Simulation summary

At the HSE06, intrinsic part, bands filled at 300 K level, LiPt (P-6m2) shows an intrinsic spin Hall conductivity calculated with HSE06 of 454 ħ/e S/cm and a SHC for spin along the spin-current direction (HSE06) of 263 ħ/e S/cm.

According to HSE06, intrinsic part, bands filled at 300 K, niobium monoarsenide (I4$_{1}$md) has an intrinsic spin Hall conductivity calculated with HSE06 of -152 ħ/e S/cm and a SHC for spin along the spin-current direction (HSE06) of 18 ħ/e S/cm.

According to HSE06, intrinsic part, bands filled at 300 K, HfSiAs (P4/nmm) has an intrinsic spin Hall conductivity calculated with HSE06 of -250 ħ/e S/cm and a SHC for spin along the spin-current direction (HSE06) of 50 ħ/e S/cm.

At the HSE06, intrinsic part, bands filled at 300 K level, tantalum(III) nitride (P-62m) shows an intrinsic spin Hall conductivity calculated with HSE06 of -102 ħ/e S/cm.

At the HSE06, intrinsic part, bands filled at 300 K level, dichromium boride (I4/mcm) shows an intrinsic spin Hall conductivity calculated with HSE06 of -473 ħ/e S/cm and a SHC for spin along the spin-current direction (HSE06) of 281 ħ/e S/cm.

According to HSE06, intrinsic part, bands filled at 300 K, Cu$_{2}$SnTe$_{3}$ (Imm2) has an intrinsic spin Hall conductivity calculated with HSE06 of 3 ħ/e S/cm and a SHC for spin along the spin-current direction (HSE06) of 27 ħ/e S/cm.

According to HSE06, intrinsic part, bands filled at 300 K, Nb$_{2}$Pd (Fmmm) has an intrinsic spin Hall conductivity calculated with HSE06 of -103 ħ/e S/cm and a SHC for spin along the spin-current direction (HSE06) of 145 ħ/e S/cm.

According to HSE06, intrinsic part, bands filled at 300 K, Ge$_{2}$Te (Cmcm) has an intrinsic spin Hall conductivity calculated with HSE06 of 50 ħ/e S/cm and a SHC for spin along the spin-current direction (HSE06) of 51 ħ/e S/cm.

At the HSE06, intrinsic part, bands filled at 300 K level, Mg$_{8}$Ag (Cmcm) shows an intrinsic spin Hall conductivity calculated with HSE06 of 82 ħ/e S/cm.

At the HSE06, intrinsic part, bands filled at 300 K level, HfNbP (Pnma) shows an intrinsic spin Hall conductivity calculated with HSE06 of -941 ħ/e S/cm and a SHC for spin along the spin-current direction (HSE06) of 195 ħ/e S/cm.

At the HSE06, intrinsic part, bands filled at 300 K level, AuSi (Cmcm) shows an intrinsic spin Hall conductivity calculated with HSE06 of 0 ħ/e S/cm and a SHC for spin along the spin-current direction (HSE06) of 7 ħ/e S/cm.